Computed values

vacuum-separated ZrO2 (111) slab containing 6 cation layers and constructed from the monoclinic structure (space group P21/c), clean film with 2 Gd on the Zr sublattice and 1 O vacancy per cell (A = 49 Å²), Gd in the center layers
functional: PBEsol on r²SCAN+rVV10 geometries
remark: not checked against measurements
energy to dissolve cubic bixbyite Gd2O3 in the host and precipitate monoclinic ZrO2: 0.608 eV per Gd
doping-induced change in vacuum-level offset (absolute value): 0.23 eV

zircon (ZrSiO4), complex formed by substitutional yttrium on the zirconium site and hydrogen at an interstitial site, charge 0, C1 symmetry, local vibrational mode: the 3rd highest of 4, in a phonon gap
functional: PBEsol at r²SCAN's lattice
remark: its lab check passed, but had no case like this; the structure may be metastable in r2SCAN
harmonic frequency: 791 cm⁻¹

gas-phase ligand exchange Ti(N(CH3)2)2Cl2 + AlCl3 → Ti(N(CH3)2)Cl3 + Al(N(CH3)2)Cl2
functional: collision-limit rate theory on r²SCAN-D4//ωB97X-D3(BJ)
remark: not checked against measurements; no saddle was found, and the real rate may be far lower; the pair may be trapped as a complex
upper bound on log10 k_HPL at 100 °C (k in cm³/molecule/s): -9.9
upper bound on log10 k_HPL at 200 °C (k in cm³/molecule/s): -9.9
upper bound on log10 k_HPL at 300 °C (k in cm³/molecule/s): -9.8
upper bound on log10 k_HPL at 400 °C (k in cm³/molecule/s): -9.8

aminated monoclinic HfO2(001), with 3.8 bridging NH2 and 3.8 bridging OH per nm², Xe atom (no bond to the surface) of reacted XeF2 (split into Xe (with no bond to the surface) and 2 × F (on Hf)), coverage 0.95 per nm²
functional: r²SCAN+rVV10
remark: the surface is metastable, as it has a lower form; other products may be lower
vertical position with respect to the top non-H surface atom prior to adsorption: 3.3 Å

amorphous In-Ga oxide (In:Ga = 2:1), O atom (of those within 4 Å) whose 1s level changes most at an O vacancy holding one H (charge +1)
functional: HSE06 on r²SCAN geometries
remark: such values missed their lab check; a learned potential made the glass; some sites aren't minima in HSE06; some sites include a lasting rearrangement of the glass
mean magnitude of the ¹⁷O quadrupolar coupling constant C_Q over the 8 sites coordinated by 3 In and 1 Ga: 2.73 MHz
⟨abs(C_Q)⟩ of ¹⁷O over 3 sites bonded to 4 In: 2.69 MHz

a single Ag adatom on Ta(100)
functional: r²SCAN+rVV10
remark: this method missed its lab check on metal adatoms
atomic adsorption energy with respect to the isolated atom (negative means binding): -3.282 eV

dissociation of adsorbed HCOOH into adsorbed HCOO and H on CH2CHCH2-precovered Rh(111) (3.0 CH2CHCH2 per nm²), 1.01 nm² surface supercell
functional: optB88-vdW//rev-vdW-DF2
remark: the same calculation in rev-vdW-DF2 missed its lab check on clean surfaces' barriers
activation energy from the adsorbed reactant: 0.20 eV
E_a,rev (from separately adsorbed products): 0.97 eV
ΔE_a,app (covered − clean), with gas-phase reference states: -0.11 eV

O_i point defect near the interface of a-HfO2 on a-InGaZnO4, within amorphous InGaZnO4 at 1.6 Å from interface 1, bonding changes from 1 In + 1 O + 1 Zn at charge 0 to 1 Hf + 1 In + 1 Zn at charge -2
functional: r2SCAN meta-GGA
remark: one site in one model; includes a wider rearrangement of the stack; not converged with the cell's size; the same calculation in HSE06 missed its lab check
effective correlation energy U_eff at charge state -1: -0.75 eV

bare Mo(110), band of the rock of CH3 bonded to Si (mixed with the rock of CH3 bonded to Mo and Si; the higher in wavenumber of 2 such; one mode per cell) at the reacting site before the step Cl* + SiMe3* → SiMe3Cl (earlier: SiMe3Cl dissociates at its bond to Cl), 1.1 nm² cell
functional: DFT (PBEsol)
remark: not checked against measurements
IR intensity per cell with the field normal to the surface: 0.0 km/mol

aqueous-phase hydrolysis of the Si-O linkage by water in the Si(OSiH3)F2-OSiH3 cluster representing SiO2, neat H₂O, associative path, 4 added explicit H₂O
functional: PBE0-D3(BJ)/SMD//B3LYP-D4
remark: this method missed its lab check
activation free energy at 25 °C (largest rise from the reactants or any earlier minimum): 50.3 kJ mol⁻¹
log10(k_Eyring/s⁻¹) per bond at 25 °C in pure water: 4.0

Al1 Ga3 P4 [P-43m, #215], substitutional ruthenium on the gallium site, chemically ordered alloy
functional: DD-RSH-CAM
full width at half maximum of the emission band at 300 K for electron capture at charge +1: 0.27 eV

La-doped HfO2/SiO2 on Si(001), Si atom (bonded to 2 O at 1.63 to 1.65 Å and 2 Si at 2.36 to 2.38 Å; bonded to the added O; 0.4 Å into the Si from the Si/SiO2 interface at the channel's lower face) at a Si dangling bond (backed by two Si and one O) with added OH (charge 0; 0.7 Å into the amorphous SiO2 from the Si/SiO2 interface at the channel's lower face) in a stack
functional: r²SCAN ΔSCF on HSE06 geometries
remark: atoms' shifts narrowly missed their lab check; one small model of the interface; the frozen core made Si's shifts 12% too large in test molecules
Si 2p core-level shift relative to the mean binding energy inside defect-free Si: 1.64 eV

a Si dangling bond (backed by two O and one Si) near the interface of SiO2 on Si(111), 1.4 Å into the amorphous SiO2 from interface 1, total charge 0, reaction: Si-H + HF → Si-F + H2
functional: RPBE
remark: one path at one site in one model; not checked against measurements
forward barrier height: 0.97 eV

amorphous form of HfF4, ligand transfer F* + Zn(C2H5)2 → C2H5* + ZnF(C2H5), which hands C2H5 to a top Hf atom (originally bonded to 6 F), surface unit cell of 1.39 nm²
functional: r²SCAN+rVV10
remark: one site of one small amorphous model
bond length of the newly formed C–Hf bond in the product state: 2.16 Å

ZrSi2 [Cmcm], Zn on Zr's site, rich limits set by the pure elements or spontaneous vacancies, ignoring other compounds
functional: r2SCAN meta-GGA
remark: not checked against measurements
Zn impurity formation energy in the Zr-rich limit, referenced to bulk Zn: 3.82 eV
Zn impurity formation energy in the Si-rich limit, referenced to bulk Zn: 2.24 eV

amorphous In-Zn oxide (In:Zn = 5:1), H atom (neighbours In at 1.78 Å (which has 4 O), In at 2.20 Å (4 O); nearest O at 2.59 and 2.85 Å) at an O vacancy holding one H (charge +1; as H on metal; the missing O was bonded to 3 In; nearest metals In at 2.1 Å, In at 2.3 Å, In at 2.4 Å, Zn at 3.1 Å and In at 3.8 Å)
functional: HSE06 on r²SCAN geometries
remark: such values missed their lab check, which had only other elements; a learned potential made the glass
²H NMR quadrupolar coupling parameter C_Q: 0.059 MHz
asymmetry parameter η of the electric field gradient tensor: 0.20

amorphous In-Zn oxide (In:Zn = 1:5), Zn atom (bonded to 4 O; 3.35 Å from the defect) (the higher in shift of 2 such) at an O vacancy (charge 0; the missing O was bonded to 2 In and 2 Zn; nearest metals In at 1.7 Å, Zn at 1.9 Å, Zn at 2.1 Å, In at 2.9 Å and Zn at 3.2 Å)
functional: r2SCAN meta-GGA
remark: not checked against measurements; a learned potential made the glass; it may ionize in a larger cell; with the core hole its sign may differ
initial-state chemical shift of the Zn 1s binding energy from its mean in the defect-free film: 0.10 eV
initial-state Zn 1s core-level binding energy shift relative to the same atom in the defect-free structure: 0.13 eV

the aqueous equilibrium [Rh(H2O)6]³⁺ + C2O4²⁻ ⇌ [Rh(C2O4)(H2O)4]⁺ + 2 H2O, ligand, in any protonation state: oxalate
functional: PBE0-D3(BJ)/SMD//B3LYP-D4 with 12 explicit outer waters
remark: the same calculation in ωB97M-V/SMD missed its lab check; the method's mean absolute error on like measurements is 3.3 log units
binding constant expressed as log10 K at 25 °C: 15.5

anatase TiO2 with 1 In for Ti and 1 Sb for Ti in 16 formula units, lowest arrangement found, stress-free, space group P1, the ideal anatase cell's axes a ≤ b
functional: r²SCAN+rVV10
remark: this method missed its lab check; functionals disagree on whether it's polar; the cell is polar, so this may be a frozen ferroelectric's response
polar soft-mode frequency ω_SM along a: 50 cm⁻¹
soft phonon frequency for polarization along b: 243 cm⁻¹
soft-mode wavenumber along c: 314 cm⁻¹
proportion of the ionic dielectric response along a arising from the soft phonon: 0.28
ratio of the soft-mode dielectric strength to the ionic permittivity along b: 0.54
fractional soft-mode contribution to ε_ion along c: 0.18

aqueous cleavage of the Hf-N bond of Hf(NH2)3-NHHf(NH2)3 (a cluster model of a nitrogen-rich nitride of Hf) by OH⁻, 3 additional explicit water molecules, 1 M etchant, hydrolysis
functional: PBE0-D3(BJ)/SMD//B3LYP-D4
remark: this method missed its lab check; the metal has fewer neighbors than in many solids, so may react far more easily than its film; the metal may hold too few waters; ωB97M-V's barriers on metals are below measured ones; forms with a further bridge, which can be much lower, were left out
activation free energy at 25 °C (largest rise from the reactants or any earlier minimum): 48.1 kJ mol⁻¹
decadic logarithm of the Eyring–Polanyi rate per bond in s⁻¹ at 25 °C with etchant at 1 mol dm⁻³: 4.4

the reaction SiH3CH3* → SiH2CH3* + H* on Ni/Si-terminated NiSi(111) precovered with 1.9 dmap per nm², 1.54 nm² cell, dmap: 1-dimethylamino-2-propoxide
functional: RPBE//rev-vdW-DF2
remark: the layer rearranges into a lower form than its reference; the layer has a lower arrangement that the search missed; the saddle has no imaginary mode on a rigid slab; the barrier may be too low, as DFT didn't follow the whole path
E_a,rev (from separately adsorbed products): 1.49 eV

silicon–hydrogen bond cleavage in SiH2(OH)-H by HF under aqueous conditions, 3 additional explicit water molecules, 1 M etchant, associative mechanism
functional: ωB97M-V/SMD//B3LYP-D4
remark: this method missed its lab check; in ωB97M-V/SMD it lies below a neighboring minimum, so is no barrier from that side
Gibbs free energy of the first transition state (Si-F bond formation and 2 H transfers) relative to the separated reactants at 25 °C: 53.1 kJ mol⁻¹

a free-standing (100) film of 6 cation layers cut from polar orthorhombic (Pca21) Hf0.5Zr0.5O2, polar axis c, Hf and Zr in alternate planes, 1×2 cell, bare, doped with 1 Ta for Hf and 1 N for O per 51 Å² cell, dopants in the middle layers
functional: PBEsol on r²SCAN+rVV10 geometries
remark: not checked against measurements; the doped film is only metastable; its sign can depend on which middle layer the dopants took
doping-induced shift in the vacuum-level offset (high-E_vac side minus low-E_vac side, as assigned before doping): -0.10 eV

Al3 In1 P4 [P-43m, #215], substitutional tin on the indium site, ordered alloy, at the chemical-potential limit that minimizes the defect formation energy, μ_Sn = 0 eV and μ_In = -0.65 eV referenced to the elements
functional: r²SCAN with HSE06 band edges
remark: not checked against measurements
defect formation energy of the +1 charge state for E_F at the valence band edge: -1.24 eV
defect formation energy of the -1 charge state for E_F at the valence band edge: 3.76 eV
formation energy (E_F = E_g/2): -0.04 eV